First-principles data

With rVV10, we obtain for C31H16Br2N9 (P-1) (at 3 GPa) (remark: doubtful: the cell isn't fully relaxed) a computed smallest direct gap of 0.079 eV.

With r2SCAN+D3(BJ), we obtain for WVS3Se (P3m1) (at 2 GPa) a density of states within about 0.4 eV of the Fermi level of 0.186 states/eV per atom, a spin polarisation near the Fermi level of -47.94 % and a largest spin moment on one atom of 0.917 μB.

Calculations on Al4In3AsSb6 (R3m) with r²SCAN yield a lattice constant a of 4.439 Å, a lattice constant c of 76.20 Å, a density of 4.818 g/cm³ and a mean distance to the nearest neighbour of 2.689 Å.

Calculations on Ag2Ni intermetallic (P-3m1) with HSE yield a density of states within about 0.2 eV of the Fermi level of 0.443 states/eV per atom and a mean Fermi velocity of 6.698 10⁵ m/s.

Calculations on TaMnNi5Rh intermetallic (Pmmm) (-1.6% uniaxial strain along [010]) with MS1 yield a density of states within about 0.2 eV of the Fermi level of 0.592 states/eV per atom, a spin polarisation near the Fermi level of -39.01 %, a largest spin moment on one atom of 3.777 μB, an energy relative to the unstrained cell of 2.909 meV/atom and a uniaxial stress, positive in tension of -5.011 GPa.

Calculations on C13H10N4Te5 (C2) (+1.5% biaxial strain in the (010) plane) with rev-vdW-DF2 yield a computed band gap of 1.20 eV.

Calculations on the cobalt tin oxide CoSnO3 (R-3) with GGA-PBEsol yield a density of states within about 0.2 eV of the Fermi level of 0.753 states/eV per atom, a spin polarisation near the Fermi level of -99.31 % and a largest spin moment on one atom of 2.572 μB.

With GGA-PBEsol, we obtain for Mg4La4N4SO3 (Cm) a volume of 17.2 Å³ per atom.

With r²SCAN, we obtain for Cr2RuPt intermetallic (Pmmm) a density of states within about 0.4 eV of the Fermi level of 1.017 states/eV per atom.

Calculations on Sc3SbIn2F14 (Imm2) (at 20 GPa) with GGA-PBEsol yield a mean electron mass of 2.54 electron masses.

With SCAN+rVV10, we obtain for CoAu2GeS4 (Pmn21) (spins ferromagnetic) a computed band gap of 0.23 eV.

With PBEsol+D3(BJ)+SOC, we obtain for Rb2AgCuTe2 (P-6m2) (on the lattice of K2AgCuTe2) a computed band gap of 0.31 eV.

Calculations on CuGaSi2O6 (R3) with TASK (remark: doubtful) yield a hole mass (harmonic mean over directions) of 4.971 m_e.

Calculations on Cr3Rh4 (I4/mmm) (-3% biaxial strain in the (001) plane) with LAK yield a density of states within about 0.2 eV of the Fermi level of 0.877 states/eV per atom.

With GGA-PBEsol, we obtain for In2Al2BP5 (Cm) an energy of formation of -0.25 eV per atom.

With HSE, we obtain for MnRhNiAl intermetallic (Pmmm) (remark: doubtful: it relaxed to a cell whose proportions differ from the given one's by over 8%) a volume of 13.2 Å³ per atom.